formula & case & method & remark & EB(Zr 3d5/2) (adsorbate-free surface E_vac = 0, calibrated to one experimental line) [eV] \\
\hline
bare (-111) surface of monoclinic ZrO2 & surface Zr atom (bonded to 6 O, and to As of the adsorbate; 1.1 Å below the adsorbate-free surface's top heavy atom) beside intact adsorbed AsH3, surface coverage 0.75 nm⁻² & PBEsol ΔSCF on r2SCAN+rVV10 geometries & its lab check passed, but had no case like this; its calibration, in a metal, may not carry over; less sure for a transition metal in a compound & 186.53 \\